First-principles data

Within rSCAN, cubic CaLaCuGa [F-43m, cubic] is found to have an electronic DOS in a window of about ±0.2 eV centered on the Fermi energy of 0.641 states/eV per atom and an average Fermi velocity of 4.555 10⁵ m/s.

Within HSE06, trigonal PdCuSb2 [P-3m1, trigonal] is found to have an electronic DOS in a window of about ±0.2 eV centered on the Fermi energy of 0.323 states/eV per atom.

Pt2CdB [P-3m1] was studied in HSE06, where its electronic DOS in a window of about ±0.2 eV centered on the Fermi energy equals 0.202 states/eV per atom and its average Fermi velocity equals 7.545 10⁵ m/s.

Within WC, orthorhombic Nb3VCN2 [Immm, orthorhombic] is found to have an electronic DOS in a window of about ±0.2 eV centered on the Fermi energy of 0.550 states/eV per atom.